Calculated properties

Calculations on Cu2MnHfS4 in I-42m, #121 (+2% (010) biaxial strain, out-of-plane dimension fixed) with HSE06 yield a calculated energy gap of 2.71 eV.
With LDA, we obtain for KZrS2 in R-3m, #166 a Debye temperature (elastic) of 397.2 K.
With HSE06, we obtain for Zr4AsSe5 in C2/m, #12 (biaxially strained by -2.4% in the (001) plane) a calculated energy gap of 0.00 eV.
With PBEsol, we obtain for low-temperature monoclinic BaBiO3 in P21/c, #14 an a-axis length of 6.161 angstrom, a lattice constant b of 6.144 angstrom, a cell length c of 10.60 angstrom, a ρ_calc of 7.989 g/cm^3, an average nearest-neighbor distance ⟨d_NN⟩ of 2.260 angstrom and a lattice parameter β (conventional cell) of 125.2 deg. Experiment gives BaBiO3 (orthorhombic) a density of 7.88 g/cm³.
Calculations on Cu2Ni3Sn2 in Cm with HSE06 yield a D(E) averaged from about 0.2 eV below to about 0.2 eV above E_F of 0.443 states/eV per atom.
With r2SCAN, we obtain for NaGeSb in P63mc, #186 an E_form of -0.25 eV/atom.
Calculations on AuFeFBr3 in P1, #1 with rev-vdW-DF2 (remark: doubtful) yield a directional harmonic mean hole mass ⟨1/m_h*⟩⁻¹ of 0.703 m_e.
Calculations on Zr4AuIn3 in P4/mmm with HSE06 yield a bulk modulus B_0 of 109 GPa.
Calculations on ordered In0.5Al0.5Sb in P63mc, #186 (cell parameters taken from GaAlSb2) with HSE06+D3(BJ) yield a calculated energy gap of 0.00 eV.
With mTASK, we obtain for Sn5S2SeTe2 in I4mm a directional harmonic mean hole mass ⟨1/m_h*⟩⁻¹ of 0.197 m_e and a median optical transition energy E_med of 2.186 eV.
With HSE12s, we obtain for Ti2NbVO8F2 in Cm, #8 (cell parameters taken from Zr2NbVO8F2) a calculated direct band gap of 4.164 eV.
With LDA, we obtain for an ultrathin sheet of MgCl2 (isotropic in-plane strain of -0.5%) a CBM depth below vacuum of 2.24 eV.
With r2SCAN, we obtain for CsAgCdS2 in I-4m2, #119 an E_form of -0.83 eV/atom.
Calculations on CaGa4O7 in C2/c (+1.5% uniaxial strain along [010]) with r2SCAN yield a calculated direct band gap of 3.188 eV.
With HSE06, we obtain for Y3Si2C2 in I4/mmm, #139 an E_form of -0.55 eV/atom.
Calculations on Ag2PbS3 in Cmc21, #36 with r2SCAN yield an E_form of -0.16 eV/atom.
Calculations on GaAl2B2P4N in Imm2, #44 with PET-MAD-S 1.6 (machine-learned potential) yield an average volume per atom of 14.7 A^3/atom.
With HSE06+D3(BJ), we obtain for C7H8O2Te in P-1, #2 (at p = 1 GPa) (remark: doubtful) a directional harmonic mean hole mass ⟨1/m_h*⟩⁻¹ of 1.586 m_e.
With PBEsol+DMFT, we obtain for VMn2Ge in P4/mmm, #123 a maximum dynamically screened moment of a d shell in the paramagnetic state of 0.545 μB, a largest instantaneous d-shell moment m_inst of 1.968 μB and a quasiparticle mass enhancement of 1.681.
With r2SCAN, we obtain for CaRuNi3O8 in R-3m a D(E) averaged from about 0.4 eV below to about 0.4 eV above E_F of 0.314 states/eV per atom, a spin polarization ratio near the Fermi energy of 27.02 % and a highest spin magnetic moment among all atomic sites of 1.911 μB.
Calculations on Cr7Ga3 in C2/m, #12 with TASK (remark: doubtful) yield a net magnetic moment μ of 0.98 μ_B/atom.
Calculations on FeRu7 in Fm-3m, #225 with PET-OMat-S (machine-learned potential) yield a minimum optical phonon frequency ω_min at the Γ point (imaginary modes negative) of 86.89 cm^-1.
Calculations on Ti3C2O in C2/m, #12 with HSE06 yield a Debye temperature (elastic) of 918.6 K.
Calculations on Cs2ScRuO6 in Fm-3m, #225 with MS0 yield a D(E) averaged from about 0.2 eV below to about 0.2 eV above E_F of 0.503 states/eV per atom.